First-principles data

wurtzite SiGe (10-10) surface, 13.6 Å film, hydrogen-capped / DFT-PBEsol / centre-to-centre vertical distance between the film's highest and lowest atoms other than hydrogen: 11.22 Å / shortest distance between non-H atoms: 2.391 Å
diamond cubic Sn (001) surface, 13.1 Å film, hydrogen-capped / DFT-PBEsol / centre-to-centre vertical distance between the film's highest and lowest atoms other than hydrogen: 11.30 Å / shortest distance between non-H atoms: 2.807 Å
diamond cubic Si (001) surface in Fd-3m, no. 227, 10.9 Å film, hydrogen-capped / DFT-PBEsol / centre-to-centre vertical distance between the film's highest and lowest atoms other than hydrogen: 9.456 Å / shortest distance between non-H atoms: 2.341 Å
lonsdaleite (C), (10-10)-oriented surface, 4.3 Å film, hydrogen-capped / DFT-PBEsol / centre-to-centre vertical distance between the film's highest and lowest atoms other than hydrogen: 2.841 Å / shortest distance between non-H atoms: 1.525 Å
3C-SiC in F-43m, (110) surface, 10.8 Å film, hydrogen-capped / DFT-PBEsol / centre-to-centre vertical distance between the film's highest and lowest atoms other than hydrogen: 9.219 Å / shortest distance between non-H atoms: 1.868 Å
SnSi (001) surface in Pmma, no. 51, 12.2 Å film, hydrogen-capped / DFT-PBE / centre-to-centre vertical distance between the film's highest and lowest atoms other than hydrogen: 10.35 Å / shortest distance between non-H atoms: 2.451 Å
R8 Ge in R-3, (11-20) surface, 7.4 Å film, hydrogen-capped / DFT-PBEsol / centre-to-centre vertical distance between the film's highest and lowest atoms other than hydrogen: 6.828 Å / shortest distance between non-H atoms: 2.408 Å
SnGe (0001) surface in R-3m, no. 166, 21.5 Å film, hydrogen-capped / DFT-PBE / centre-to-centre vertical distance between the film's highest and lowest atoms other than hydrogen: 18.51 Å / shortest distance between non-H atoms: 2.490 Å
SnSi2 (100) surface in I4_1/amd, no. 141, 8.2 Å film, hydrogen-capped / DFT-PBEsol / centre-to-centre vertical distance between the film's highest and lowest atoms other than hydrogen: 6.244 Å / shortest distance between non-H atoms: 2.337 Å
GeSi5 in Imm2, (100) surface, 5.8 Å film, hydrogen-capped / DFT-r2SCAN / centre-to-centre vertical distance between the film's highest and lowest atoms other than hydrogen: 3.864 Å / shortest distance between non-H atoms: 2.342 Å
GeSi2 (001) surface in C2/m, no. 12, 13.5 Å film, hydrogen-capped / DFT-PBE / centre-to-centre vertical distance between the film's highest and lowest atoms other than hydrogen: 12.56 Å / shortest distance between non-H atoms: 2.361 Å
GeSi3 (001) surface in C2/m, no. 12, 6.7 Å film, hydrogen-capped / DFT-PBE / centre-to-centre vertical distance between the film's highest and lowest atoms other than hydrogen: 5.356 Å / shortest distance between non-H atoms: 2.371 Å